Simulation summary

(010)-oriented monoclinic LaTl5Te4 surface (space group C2/m, No. 12), thickness t = 6.9 Å by HSE06 → ionization potential 4.52 eV
(001)-oriented orthorhombic PbO2 surface (space group Pnma, No. 62), thickness t = 11.3 Å by LDA → ionization potential 7.91 eV
monoclinic LuSbI6 (space group C2, No. 5), nanosheet, layer count 2 by r2SCAN+D3(BJ) → ionization potential 6.35 eV
(001)-oriented orthorhombic InBr2 surface (space group Pnna, No. 52), thickness t = 5.2 Å by r2SCAN+SOC → ionization potential 6.79 eV